Calculated properties

PBEsol+D3(BJ) run on MgZnTe2 (magnesium zinc telluride) (P-4m2), +2.4% axial strain in the [001] direction finished: E_strain = 1.738 meV per atom, uniaxial tensile stress (negative in compression) = 0.826 GPa
r²SCAN run on SbNbO4 (Cmc2_1), (001)-plane biaxial strain: -0.8% finished: E_strain = 1.285 meV per atom, mean in-plane normal stress in the tension-positive convention = -1.847 GPa
rVV10 run on Ag2ZrCl6 (silver zirconium chloride) (R-3), (0001)-plane biaxial strain: -2% finished: E_strain = 2.482 meV per atom, mean in-plane normal stress in the tension-positive convention = -0.813 GPa
OFR2 run on BaPt2As (I-42d), -1% uniaxial strain along [110] finished: E_strain = 0.319 meV per atom, uniaxial tensile stress (negative in compression) = -0.336 GPa
PET-OMAD-S (machine-learned potential) run on intermetallic Ti10CdIn (C2/m), ε = -3% along [100], all other strain components zero (remark: doubtful: it relaxed to a cell whose proportions differ from the given one's by over 8%) finished: E_strain = 6.339 meV per atom, uniaxial tensile stress (negative in compression) = -3.975 GPa
WC run on MgHgS2 (R-3m), +1% biaxial strain in the (0001) plane, other dimensions held finished: E_strain = 1.301 meV per atom, mean in-plane normal stress in the tension-positive convention = 0.849 GPa
BEEF-vdW run on PtS (P42/mmc), -1.5% uniaxial strain along [100] finished: E_strain = 2.024 meV per atom, uniaxial tensile stress (negative in compression) = -2.181 GPa
PBEsol run on NiAs-type magnesium selenide, (0001)-plane biaxial strain: +0.75% finished: E_strain = 0.991 meV per atom, mean in-plane normal stress in the tension-positive convention = 1.085 GPa
SOGGA11 run on orthorhombic nickel germanide (Pnma), +3% axial strain in the [010] direction (remark: doubtful) finished: E_strain = 2.275 meV per atom
PET-OMAD-S (machine-learned potential) run on omega-phase niobium metal, ε = +3% along [1-100], all other strain components zero finished: E_strain = 10.61 meV per atom, uniaxial tensile stress (negative in compression) = 6.444 GPa
TM run on In3Al2N2P3 (R3m), +2.4% axial strain in the [1-100] direction finished: E_strain = 3.275 meV per atom, uniaxial tensile stress (negative in compression) = 2.541 GPa
r²SCAN run on cubic aluminum nitride (F-43m), (001)-plane biaxial strain: +1.5% finished: E_strain = 3.985 meV per atom, mean in-plane normal stress in the tension-positive convention = 4.229 GPa
PBEsol run on In2Ga2PAs3 (P3m1), +2.4% axial strain in the [0001] direction finished: E_strain = 5.275 meV per atom, uniaxial tensile stress (negative in compression) = 2.842 GPa
MACE-MPA-0+D3(BJ) (machine-learned potential) run on TiZrSnS6 (titanium zirconium tin sulfide) (Cm), (001)-plane biaxial strain: -0.8% finished: E_strain = 0.930 meV per atom, mean in-plane normal stress in the tension-positive convention = -0.913 GPa
PET-OMAD-S (machine-learned potential) run on Mg2SnPbS2Se2 (Cm), -2% axial strain in the [001] direction finished: E_strain = 1.589 meV per atom, uniaxial tensile stress (negative in compression) = -1.060 GPa
LDA run on Cd3ZnSe4 (Amm2), +1.2% shear strain between [010] and [100] finished: E_strain = 0.129 meV per atom, σ_shear = 0.130 GPa
r²SCAN run on CsBrF2 (R-3m), (0001)-plane biaxial strain: -0.75% finished: E_strain = 0.255 meV per atom, mean in-plane normal stress in the tension-positive convention = -0.234 GPa
r²SCAN+D3(BJ) run on Sn3ZnO4 (tin zinc oxide) (Amm2), (001)-plane biaxial strain: -2% finished: E_strain = 8.249 meV per atom, mean in-plane normal stress in the tension-positive convention = -3.987 GPa
TM run on LiLa2AuO2Se2 (P-4m2), +1.6% biaxial strain in the (001) plane finished: E_strain = 3.620 meV per atom, mean in-plane normal stress in the tension-positive convention = 1.976 GPa
PET-OMAD-S (machine-learned potential) run on GaB3Sb2As2 (Cm), +2% axial strain in the [010] direction finished: E_strain = 3.107 meV per atom, uniaxial tensile stress (negative in compression) = 2.700 GPa
HSE06 run on Ga2At3 (I4_1/amd), (110)-plane biaxial strain: -0.75% finished: E_strain = 0.363 meV per atom, mean in-plane normal stress in the tension-positive convention = -0.205 GPa
SevenNet-l3i5 (machine-learned potential) run on VPbO2 (vanadium lead oxide) (R-3m), -1% axial strain in the [11-20] direction finished: E_strain = 0.113 meV per atom, uniaxial tensile stress (negative in compression) = -0.328 GPa
r²SCAN+rVV10 run on GeBi2SeTe3 (R3m), under biaxial strain of +3.6% in the (11-20) plane, other dimensions fixed finished: E_strain = 16.58 meV per atom, mean in-plane normal stress in the tension-positive convention = 2.084 GPa
rVV10 run on TiSnPtS6 (titanium tin platinum sulfide) (P3m1), strained +5.4% in shear between [1-100] and [11-20] (remark: doubtful: the cells may differ in a second way, such as a distortion that only some of them made, so their differences needn't come from the stated change) finished: E_strain = 9.329 meV per atom
SevenNet-0 (machine-learned potential) run on Ga3AlPAs3 (Pmm2), under biaxial strain of +1.5% in the (001) plane, other dimensions fixed finished: E_strain = 4.605 meV per atom, mean in-plane normal stress in the tension-positive convention = 2.077 GPa
GFN1-xTB (tight binding) run on Cu2ZnI4 (copper zinc iodide) (I-42m), +2% axial strain in the [100] direction finished: E_strain = 0.777 meV per atom, uniaxial tensile stress (negative in compression) = 0.383 GPa
MACE-MPA-0+D3(BJ) (machine-learned potential) run on Zn2Ge2P2SbAs (P1), +0.8% biaxial strain in the (001) plane finished: E_strain = 0.653 meV per atom, mean in-plane normal stress in the tension-positive convention = 0.591 GPa
HSE12 run on Heusler HfCo2Ga, -3% axial strain in the [111] direction (remark: doubtful) finished: E_strain = 10.95 meV per atom, uniaxial tensile stress (negative in compression) = -8.174 GPa
optPBE-vdW run on TeSe2 (C2), +0.8% uniaxial strain along [010] (remark: doubtful: it relaxed to a cell whose proportions differ from the given one's by over 8%) finished: E_strain = 0.068 meV per atom, uniaxial tensile stress (negative in compression) = 0.117 GPa
MACE-MPA-0 (machine-learned potential) run on Gd2Si2O7 (C2/m), +1.5% biaxial strain in the (100) plane, other dimensions held finished: E_strain = 5.382 meV per atom, mean in-plane normal stress in the tension-positive convention = 4.070 GPa
PET-OMat-S (machine-learned potential) run on SrLa2SnO6 (strontium lanthanum tin oxide) (R-3), -3% axial strain in the [11-20] direction finished: E_strain = 6.259 meV per atom, uniaxial tensile stress (negative in compression) = -4.045 GPa
PBEsol run on brookite TiO2 (Pbca), +2.25% shear strain between [100] and [001] finished: E_strain = 1.750 meV per atom, σ_shear = 2.345 GPa